When PdCoO2 deposited on GaAs(110) is calculated with r²SCAN, the interface energy is -1.36 J/m².
We ran r2SCAN+rVV10 on a film of Ni2Ge(101) on AgInSe2(110) and found that its shortest distance across is 2.37 Å and its interface dipole is 0.122 eV.
When NiGe deposited on InP(110) is calculated with r²SCAN, the interface energy is 0.866 J/m².
When a film of YbSi2(10-11) on InS(100) is calculated with r2SCAN+rVV10 (remark: this method failed a lab check: work of separation), the work of separation is 0.861 J/m².
We ran r2SCAN with HSE06 band edges on Hf deposited on InGaAs2(110) (remark: this method failed a lab check: a barrier's change between two contacts on one III–V crystal; this method failed a lab check: a barrier's change between two nitrides or other such compounds on Si or Ge) and found that its electron barrier is -0.0524 eV and its hole barrier is 0.571 eV.
We ran r2SCAN+rVV10 on a film of LaCrO3(110) on TiO2(101) (P42/mnm) and found that its work of separation is 2.17 J/m², its shortest distance across is 1.88 Å and its interface dipole is -1.54 eV.
When the junction between InAs0.5P0.5 and In0.75Al0.25As (substrate: InAs0.6875P0.3125(001)) is calculated with HSE06+SOC, the electron barrier from the first layer into the second is 0.0952 eV, the hole barrier from the first layer into the second is -0.0718 eV, the computed first layer's gap is 0.761 eV and the computed second layer's gap is 0.784 eV.
We ran r2SCAN+rVV10 with HSE06 band edges on CaMg2Sb2(0001) on SiC2N4(111) and found that its valence offset (film less substrate) is 3.24 eV and its conduction offset (film less substrate) is -1.15 eV.
We ran r2SCAN+rVV10 with HSE06 band edges on ThSe(100) on top of HfSiO4(110) (remark: this method failed a lab check: a barrier's change between two metals on one substrate) and found that its electron barrier is 1.51 eV and its hole barrier is 5.78 eV.
We ran r2SCAN+rVV10 on Pm-3m RuAl(100) on P63/mmc InSe(0001) (remark: this method failed a lab check: work of separation) and found that its work of separation is 1.85 J/m².
When SrPd2Bi2 (P21/m, #11) is calculated with r2SCAN+rVV10, the net moment is 0.00 μB per atom.
When ZnSe0.6875Te0.3125/Hg0.0625Mg0.9375S on ZnSe(110) is calculated with HSE06+SOC, the electron barrier from the first layer into the second is -0.0398 eV, the hole barrier from the first layer into the second is 1.89 eV, the computed first layer's gap is 1.94 eV and the computed second layer's gap is 3.79 eV.
We ran r2SCAN+rVV10 with HSE06 band edges on YH2(111) on top of La2O2S(0001) (remark: this method failed a lab check: a barrier's change between two metals on one substrate) and found that its electron barrier is 0.646 eV and its hole barrier is 3.44 eV.
When cubic C(100) on CaCN2(01-12) is calculated with r2SCAN+rVV10 with HSE06 band edges, the valence offset (film less substrate) is 1.80 eV and the conduction offset (film less substrate) is 2.25 eV.
We ran r2SCAN+rVV10 with HSE06 band edges on SnO(001) on Cu2ZnGeSe4(001) and found that its valence offset (film less substrate) is 0.387 eV and its conduction offset (film less substrate) is -0.166 eV.
We ran r2SCAN+rVV10 with HSE06 band edges on ZrSiO4(100) on InGaO3(0001) and found that its valence offset (film less substrate) is 0.282 eV and its conduction offset (film less substrate) is 3.47 eV.
We ran r2SCAN+rVV10 on a film of Hf2Ge(112) on HoHg(111) and found that its work of separation is 3.04 J/m², its shortest distance across is 2.76 Å and its contact potential is 0.923 eV.
We ran r2SCAN+rVV10 with HSE06 band edges on Au(100) on top of SrBi2O4(100) (remark: this method failed a lab check: a barrier's change between two metals on one substrate) and found that its electron barrier is 1.80 eV and its hole barrier is 1.74 eV.
When P21/c La2SiO5(100) on I41/a SrZnF4(112) is calculated with r2SCAN+rVV10 with HSE06 band edges, the valence offset (film less substrate) is 3.06 eV and the conduction offset (film less substrate) is 1.65 eV.
We ran r2SCAN+rVV10 with HSE06 band edges on Sb2Te(0001) on top of CaGeN2(110) (remark: this method failed a lab check: a barrier's change between two metals on one substrate) and found that its electron barrier is 2.17 eV and its hole barrier is 1.84 eV.
We ran r2SCAN+rVV10 on a film of LiGa(110) on Pd2Si(11-21) and found that its work of separation is 2.14 J/m², its shortest distance across is 2.50 Å and its contact potential is -1.00 eV.
When a film of Lu2Sn2O7(110) on Ge(110) is calculated with r2SCAN+rVV10, the work of separation is 1.20 J/m², the shortest distance across is 1.83 Å and the interface dipole is -0.761 eV.
When the (110) surface of Cu2TeCl (I-42d) is calculated with r2SCAN+rVV10, the work function is 5.36 eV.
We ran r2SCAN+rVV10 with HSE06 band edges on P21/c As2Se3(010) on Fdd2 Ba3P4(110) and found that its valence offset (film less substrate) is -0.387 eV and its conduction offset (film less substrate) is 0.507 eV.
When a film of K2SiF6(111) on Si(111), fit 3 is calculated with r2SCAN+rVV10, the shortest distance across is 3.17 Å.
We ran r2SCAN+rVV10 with HSE06 band edges on Fm-3m Pd(111) on P63mc CuI(0001)A, fit 3 (remark: this method failed a lab check: a barrier's change between two metals on one substrate) and found that its electron barrier is 1.64 eV and its hole barrier is 0.949 eV.
We ran r2SCAN+rVV10 on a film of BiNbO4(100) on SnO2(101), fit 2 and found that its work of separation is 1.82 J/m², its shortest distance across is 2.00 Å and its interface dipole is -0.328 eV.
We ran r2SCAN+rVV10 on a film of AlP(100) on BaO(100) and found that its work of separation is 1.65 J/m², its shortest distance across is 1.78 Å and its interface dipole is 3.68 eV.
We ran r²SCAN on the (110) surface of Cd2Sn2Sb3N (C2) and found that its surface energy is 0.40 J/m².
When a film of FePd(101) on IrO2(101) is calculated with r2SCAN+rVV10, the work of separation is 3.21 J/m², the shortest distance across is 1.86 Å and the contact potential is -0.631 eV.
When Pm-3m NdCd(110) on P42/mmc PtS(101) is calculated with r2SCAN+rVV10, the shortest distance across is 2.62 Å and the interface dipole is -1.46 eV.
When the junction between Zn0.375Cd0.625S and AlP0.75Sb0.25 (substrate: GaAs(110)) is calculated with HSE06+SOC, the hole barrier from the first layer into the second is -1.31 eV, the computed first layer's gap is 2.44 eV and the computed second layer's gap is 1.54 eV.